Computed values

| Formula | System | Theory | r(Br···H) in the product (cleaved bond) [Å] | Br-H Mayer BO (cleaved bond, product) | Product Rh-Br bond length (bond formed by the reaction) [Å] | Rh–Br Mayer bond order in the product (new bond) | Product Rh-H bond length (bond formed by the reaction) [Å] | Rh–H Mayer bond order in the product (new bond) |
|---|---|---|---|---|---|---|---|---|
| the gas-phase oxidative addition Rh(Me-amd)(CO) + HBr → RhH(Me-amd)Br(CO) | Me-amd: N,N'-dimethylacetamidinate | ωB97X-D3(BJ) | 3.02 | 0.00 | 2.43 | 0.85 | 1.49 | 0.94 |